Simulation summary

Be on Ru's site in amorphous Ru50Ta50, mean over sites | DFT (r2SCAN) (remark: not checked against measurements; a learned potential made the glass; only 2 sites gave a value) | substitution energy (against bulk Be and bulk Ru) -0.12 eV
substitutional H on one Si site 0.4 Å below the Si-terminated TaSi2(10-12) surface, H sits at the side of the vacancy, whose formation is included | RPBE on rescaled rev-vdW-DF2 geometries (remark: the same calculation in rev-vdW-DF2 missed its lab check on pure metals) | substitution energy (H taken from gaseous ½ H2, Si returned to solid Si) 0.42 eV | segregation energy (from the like site 4.2 Å deep, negative if this site is favored) -2.00 eV
substitutional Zr at the Ti site 1.3 Å below the Al-terminated Al3Ti(110) surface | rev-vdW-DF2 (remark: this method missed its lab check on pure metals) | substitution energy (Zr taken from solid Zr, Ti returned to solid Ti) -0.15 eV | segregation energy (from the like site 4.0 Å deep, negative if this site is favored) -0.03 eV
single iridium solute atom on a substitutional site 1.9 Å below the (100) surface of palladium | RPBE on rescaled rev-vdW-DF2 geometries (remark: the same calculation in rev-vdW-DF2 missed its lab check on pure metals) | substitution energy (Ir taken from solid Ir, Pd returned to solid Pd) 0.42 eV | segregation energy (from the like site 3.9 Å deep, negative if this site is favored) 0.03 eV
Pd-site Mg in amorphous Pd80Si20, mean over sites | DFT (r2SCAN) (remark: not checked against measurements; a learned potential made the glass) | substitution energy (against bulk Mg and bulk Pd) -0.75 eV
Ag-substituted TiSi(210) (one Si replaced in the terminating Si/Ti plane), axes b < c < a | rev-vdW-DF2 (remark: this method missed its lab check on pure metals) | substitution energy (Ag taken from solid Ag, Si returned to solid Si) 2.07 eV | segregation energy (from the like site 5.0 Å deep, negative if this site is favored) -0.36 eV
Sc in place of one Ir atom 0.7 Å below the stepped Ir(211) surface | BEEF-vdW on rescaled rev-vdW-DF2 geometries (remark: the same calculation in rev-vdW-DF2 missed its lab check on pure metals) | substitution energy (Sc taken from solid Sc, Ir returned to solid Ir) -2.90 eV | segregation energy (from the like site 4.6 Å deep, negative if this site is favored) -0.96 eV
Sc_Mo defect 2.4 Å beneath the Si-terminated hexagonal MoSi2(10-11) surface | BEEF-vdW on rescaled rev-vdW-DF2 geometries (remark: the same calculation in rev-vdW-DF2 missed its lab check on pure metals) | substitution energy (Sc taken from solid Sc, Mo returned to solid Mo) 0.56 eV | segregation energy (from the like site 4.6 Å deep, negative if this site is favored) -0.01 eV